First-principles data

1. non-crystalline In–Ga–Zn oxide with [In]:[Ga]:[Zn] = 2:3:1, O atom (bonded to 2 In, 1 Ga and 1 Zn; 3.49 Å from the defect) at an O vacancy holding one H (charge +1; as H on metal; the missing O was bonded to 2 Ga and 1 Zn; nearest metals Ga at 1.7 Å, Ga at 1.7 Å, Zn at 2.6 Å, Ga at 3.5 Å and Zn at 3.5 Å): r2SCAN (remark: such values missed their lab check; a learned potential made the glass; includes a lasting rearrangement of the glass) ¹⁷O quadrupole coupling constant (C_Q) -0.86 MHz, quadrupolar asymmetry 0.77
2. amorphous oxide of Ga and Zn in the atomic ratio 5:1, O atom (bonded to 2 Ga and 1 Zn; 3.45 Å from the defect) at interstitial H (charge +1; as a hydroxyl; nearest metals Ga at 2.5 Å, Ga at 2.6 Å, Ga at 3.1 Å, Ga at 3.4 Å and Ga at 3.5 Å): HSE06 on r2SCAN geometries (remark: such values missed their lab check; a learned potential made the glass) ¹⁷O quadrupole coupling constant (C_Q) 6.24 MHz
3. amorphous oxide of Ga and Zn in the atomic ratio 2:1, O atom (bonded to 2 Ga and 1 Zn; 3.05 Å from the defect) at interstitial H (charge -1; as H on metal; nearest metals Ga at 1.6 Å, Zn at 1.8 Å, Zn at 3.0 Å, Ga at 3.4 Å and Ga at 3.4 Å): HSE06 on r2SCAN geometries (remark: such values missed their lab check; a learned potential made the glass; usually not the lowest form at this charge) ¹⁷O quadrupole coupling constant (C_Q) 5.22 MHz
4. amorphous In-Zn oxide (In:Zn = 5:1), O atom (bonded to 3 In at 2.05 to 2.18 Å), defect-free, quenched sample 6: r2SCAN (remark: such values missed their lab check; a learned potential made the glass) ¹⁷O quadrupole coupling constant (C_Q) 1.89 MHz, quadrupolar asymmetry 0.78
5. amorphous oxide of In and Ga in the atomic ratio 1:2, O atom (bonded to 1 In and 2 Ga at 1.84 to 2.12 Å) (the lower in coupling of 2 such), quenched, defect-free, sample ID 4: HSE06 on r2SCAN geometries (remark: such values missed their lab check; a learned potential made the glass) ¹⁷O quadrupole coupling constant (C_Q) 4.93 MHz
6. amorphous oxide of In and Ga in the atomic ratio 1:1, O atom (bonded to 1 In and 2 Ga; 3.07 Å from the defect) (the higher in coupling of 2 such) at interstitial H (charge -1; as H on metal; nearest metals Ga at 1.5 Å, In at 2.3 Å, Ga at 3.2 Å, In at 3.3 Å and Ga at 3.3 Å): HSE06 on r2SCAN geometries (remark: such values missed their lab check; a learned potential made the glass; usually not the lowest form at this charge) ¹⁷O quadrupole coupling constant (C_Q) 5.33 MHz
7. non-crystalline In–Ga–Zn oxide with [In]:[Ga]:[Zn] = 3:2:1, O atom (bonded to 2 Ga and 1 Zn; 3.37 Å from the defect) at an O vacancy holding one H (charge -1; as H on metal; the missing O was bonded to 1 In, 2 Ga and 1 Zn; nearest metals Ga at 1.8 Å, In at 1.9 Å, Ga at 2.3 Å, Zn at 2.3 Å and Ga at 3.5 Å): r2SCAN (remark: such values missed their lab check; a learned potential made the glass; metals trap two of the electrons, and in HSE06 such forms are almost never as stable as charge +1) ¹⁷O quadrupole coupling constant (C_Q) 4.55 MHz, quadrupolar asymmetry 0.57
8. amorphous oxide of Ga and Zn in the atomic ratio 1:1, O atom (bonded to 1 Ga and 3 Zn; 3.05 Å from the defect) at an O vacancy (charge 0; the missing O was bonded to 3 Ga; nearest metals Ga at 1.6 Å, Ga at 1.7 Å, Ga at 2.4 Å, Zn at 3.0 Å and Zn at 3.4 Å): LAK on r2SCAN geometries (remark: such values missed their lab check; a learned potential made the glass) ¹⁷O quadrupole coupling constant (C_Q) 3.14 MHz
9. amorphous In-Zn oxide (In:Zn = 1:3), O atom (bonded to 4 Zn; 2.47 Å from the defect) at an O vacancy holding one H (charge -1; as H on metal; the missing O was bonded to 2 In and 1 Zn; nearest metals Zn at 1.9 Å, In at 2.1 Å, In at 2.2 Å, Zn at 2.6 Å and Zn at 2.9 Å): r2SCAN (remark: such values missed their lab check; a learned potential made the glass; it may ionize in a larger cell; metals trap two of the electrons, and in HSE06 such forms are almost never as stable as charge +1; the sign means little, as η is near 1) ¹⁷O quadrupole coupling constant (C_Q) 2.51 MHz, quadrupolar asymmetry 0.98
10. amorphous InGaZnO4 of low density (4.75 g/cm³), O atom (bonded to 2 In and 1 Zn; 2.22 Å from the defect) at interstitial H (charge -1; as a hydroxyl; nearest metals In at 2.5 Å, Zn at 2.7 Å, Zn at 2.7 Å, In at 3.6 Å and Ga at 3.6 Å): HSE06 on r2SCAN geometries (remark: such values missed their lab check; a learned potential made the glass; metals trap two of the electrons, and in HSE06 such forms are almost never as stable as charge +1) ¹⁷O quadrupole coupling constant (C_Q) 5.32 MHz
11. non-crystalline In–Ga–Zn oxide with [In]:[Ga]:[Zn] = 2:1:1, O atom (bonded to 4 In; 2.50 Å from the defect) at an O vacancy with one H 2.6 Å away (charge -1; as H on metal; the missing O was bonded to 3 In; the metals nearest to the vacant site are In at 1.7 Å, In at 1.8 Å, In at 2.3 Å, In at 3.1 Å and Ga at 3.4 Å): LAK on r2SCAN geometries (remark: such values missed their lab check; a learned potential made the glass; it may ionize in a larger cell; metals trap two of the electrons, and in HSE06 such forms are almost never as stable as charge +1) ¹⁷O quadrupole coupling constant (C_Q) 2.80 MHz
12. amorphous In-Ga oxide (In:Ga = 2:1), O atom (bonded to 2 In and 1 Ga at 1.81 to 2.18 Å), defect-free, quenched sample 3: HSE06 on r2SCAN geometries (remark: such values missed their lab check; a learned potential made the glass) ¹⁷O quadrupole coupling constant (C_Q) 5.52 MHz
13. amorphous oxide of Ga and Zn in the atomic ratio 1:5, O atom (bonded to 1 Ga and 2 Zn; 2.96 Å from the defect) at an O vacancy holding one H (charge +1; as H on metal; the missing O was bonded to 1 Ga and 3 Zn; nearest metals Ga at 1.7 Å, Zn at 2.0 Å, Zn at 2.3 Å, Zn at 2.4 Å and Zn at 3.4 Å): r2SCAN (remark: such values missed their lab check; a learned potential made the glass) ¹⁷O quadrupole coupling constant (C_Q) 3.93 MHz, quadrupolar asymmetry 0.06
14. non-crystalline In–Ga–Zn oxide with [In]:[Ga]:[Zn] = 4:1:1, O atom (bonded to 3 In and 1 Ga; 2.73 Å from the defect) at an O vacancy (charge +2; the missing O was bonded to 4 In; nearest metals In at 2.0 Å, In at 2.3 Å, In at 2.5 Å, In at 2.6 Å and In at 3.1 Å): r2SCAN (remark: such values missed their lab check; a learned potential made the glass; includes a lasting rearrangement of the glass) ¹⁷O quadrupole coupling constant (C_Q) 3.84 MHz, quadrupolar asymmetry 0.64
15. non-crystalline In–Ga–Zn oxide with [In]:[Ga]:[Zn] = 1:4:1, O atom (bonded to 2 Ga and 1 Zn; 3.75 Å from the defect) at an O vacancy holding two H (charge 0; as two H on metals; the missing O was bonded to 1 In, 1 Ga and 2 Zn; nearest metals Zn at 1.9 Å, Zn at 2.0 Å, In at 2.2 Å, Ga at 2.3 Å and Ga at 3.6 Å): r2SCAN (remark: such values missed their lab check; a learned potential made the glass; includes a lasting rearrangement of the glass) ¹⁷O quadrupole coupling constant (C_Q) 4.83 MHz, quadrupolar asymmetry 0.21
16. amorphous oxide of In and Zn in the atomic ratio 1:5, O atom (bonded to 2 In and 2 Zn; 3.71 Å from the defect) at an O vacancy holding one H (charge +1; as H on metal; the missing O was bonded to 2 In and 2 Zn; nearest metals Zn at 2.0 Å, In at 2.2 Å, Zn at 2.3 Å, In at 2.4 Å and In at 2.8 Å): LAK on r2SCAN geometries (remark: such values missed their lab check; a learned potential made the glass) ¹⁷O quadrupole coupling constant (C_Q) -2.65 MHz
17. amorphous oxide of In and Zn in the atomic ratio 1:2, O atom (bonded to 2 In and 2 Zn; to 3 In and 1 Zn without the defect; 2.52 Å from the defect) at interstitial H (charge +1; as a hydroxyl; nearest metals Zn at 2.3 Å, Zn at 2.4 Å, In at 2.5 Å, Zn at 2.5 Å and Zn at 2.6 Å): HSE06 on r2SCAN geometries (remark: such values missed their lab check; a learned potential made the glass) ¹⁷O quadrupole coupling constant (C_Q) -1.01 MHz
18. amorphous oxide of In and Zn in the atomic ratio 2:1, O atom (bonded to 3 In and 1 Zn; 3.70 Å from the defect) at interstitial H (charge +1; as a hydroxyl; nearest metals Zn at 2.5 Å, In at 2.6 Å, In at 2.6 Å, Zn at 2.7 Å and In at 2.8 Å): r2SCAN (remark: such values missed their lab check; a learned potential made the glass; the sign means little, as η is near 1) ¹⁷O quadrupole coupling constant (C_Q) -1.50 MHz, quadrupolar asymmetry 1
19. amorphous Ga<sub>2</sub>O<sub>3</sub> (a-Ga<sub>2</sub>O<sub>3</sub>), O atom (bonded to 3 Ga; 2.66 Å from the defect) (the lower in coupling of 2 such) at an O vacancy holding one H (charge -1; as H on metal; the missing O was bonded to 3 Ga; nearest metals Ga at 1.5 Å, Ga at 1.8 Å, Ga at 2.2 Å, Ga at 3.3 Å and Ga at 3.4 Å): LAK on r2SCAN geometries (remark: such values missed their lab check; a learned potential made the glass; metals trap two of the electrons) ¹⁷O quadrupole coupling constant (C_Q) 5.75 MHz
20. amorphous In-Ga-Zn oxide (In:Ga:Zn = 3:1:2), O atom (bonded to 1 In and 2 Ga; 3.53 Å from the defect) at interstitial H (charge -1; as a hydroxyl; nearest metals Ga at 2.3 Å, Zn at 2.6 Å, In at 2.7 Å, Ga at 2.8 Å and In at 2.8 Å): HSE06 on r2SCAN geometries (remark: such values missed their lab check; a learned potential made the glass; it may ionize in a larger cell; metals trap two of the electrons, and in HSE06 such forms are almost never as stable as charge +1) ¹⁷O quadrupole coupling constant (C_Q) 5.34 MHz
21. non-crystalline In–Ga–Zn oxide with [In]:[Ga]:[Zn] = 5:1:6, O atom (bonded to 2 In and 2 Zn; to 1 In and 3 Zn without the defect; 2.56 Å from the defect) at an O vacancy holding two H (charge 0; as two H on metals; the missing O was bonded to 1 In and 2 Zn; nearest metals Zn at 1.9 Å, In at 2.1 Å, Zn at 2.1 Å, Zn at 2.8 Å and Zn at 3.0 Å): HSE06 on r2SCAN geometries (remark: such values missed their lab check; a learned potential made the glass; includes a lasting rearrangement of the glass; the sign means little, as η is near 1) ¹⁷O quadrupole coupling constant (C_Q) -1.49 MHz
22. amorphous In-Ga-Zn oxide (In:Ga:Zn = 1:2:1), O atom (bonded to 2 Ga and 1 Zn; 2.77 Å from the defect) at interstitial H (charge -1; as a hydroxyl; nearest metals Zn at 2.3 Å, Ga at 2.6 Å, In at 2.7 Å, In at 2.7 Å and In at 2.8 Å): HSE06 on r2SCAN geometries (remark: such values missed their lab check; a learned potential made the glass; metals trap two of the electrons, and in HSE06 such forms are almost never as stable as charge +1; includes a lasting rearrangement of the glass) ¹⁷O quadrupole coupling constant (C_Q) 5.08 MHz
23. amorphous oxide of In and Zn in the atomic ratio 1:1, O atom (bonded to 3 In and 1 Zn at 2.05 to 2.31 Å), quenched, defect-free, sample ID 7: r2SCAN (remark: such values missed their lab check; a learned potential made the glass) ¹⁷O quadrupole coupling constant (C_Q) -1.95 MHz, quadrupolar asymmetry 0.54
24. amorphous oxide of Ga and Zn in the atomic ratio 1:2, O atom (bonded to 1 Ga and 2 Zn; 2.79 Å from the defect) at an O vacancy holding one H (charge -1; as H on metal; the missing O was bonded to 1 Ga and 2 Zn; nearest metals Zn at 1.3 Å, Zn at 2.0 Å, Ga at 2.7 Å, Ga at 3.2 Å and Ga at 3.4 Å): r2SCAN (remark: such values missed their lab check; a learned potential made the glass; metals trap two of the electrons, and in HSE06 such forms are almost never as stable as charge +1) ¹⁷O quadrupole coupling constant (C_Q) 4.59 MHz, quadrupolar asymmetry 0.51
25. non-crystalline In–Ga–Zn oxide with [In]:[Ga]:[Zn] = 2:1:3, O atom (bonded to 1 In, 1 Ga and 2 Zn; 3.61 Å from the defect) at interstitial H (charge -1; as H on metal; nearest metals In at 1.8 Å, Zn at 2.4 Å, Zn at 2.5 Å, In at 2.8 Å and Zn at 3.0 Å): LAK on r2SCAN geometries (remark: such values missed their lab check; a learned potential made the glass; usually not the lowest form at this charge) ¹⁷O quadrupole coupling constant (C_Q) -2.67 MHz
26. amorphous In-Ga-Zn oxide (In:Ga:Zn = 2:1:2), O atom (bonded to 3 In and 1 Ga; 2.70 Å from the defect) at interstitial H (charge -1; as H on metal; nearest metals In at 1.8 Å, In at 2.2 Å, Ga at 2.7 Å, Zn at 2.8 Å and Ga at 2.9 Å): r2SCAN (remark: such values missed their lab check; a learned potential made the glass; usually not the lowest form at this charge) ¹⁷O quadrupole coupling constant (C_Q) -2.76 MHz, quadrupolar asymmetry 0.76
27. non-crystalline In–Ga–Zn oxide with [In]:[Ga]:[Zn] = 3:1:1, O atom (bonded to 3 In at 2.05 to 2.09 Å), quenched, defect-free, sample ID 6: r2SCAN (remark: such values missed their lab check; a learned potential made the glass) ¹⁷O quadrupole coupling constant (C_Q) 3.77 MHz, quadrupolar asymmetry 0.69